compound & space group & system & theory & remark & result \\
\hline
Co3PdTe4 & P2/m & -3.6% biaxial strain in the (100) plane & DFT (PBE) & doubtful & density of states within about 0.2 eV of the Fermi energy 0.916 states/eV per atom; strain energy E_s 27.88 meV atom⁻¹; mean in-plane stress (negative in compression) -6.329 GPa \\
MoMnNi2 & P4/mmm & - & DFT (PBE) & not the ground state & density of states within about 0.2 eV of the Fermi energy 0.865 states/eV per atom; spin polarization around the Fermi energy -18.55 %; maximum local spin moment 3.239 Bohr magnetons \\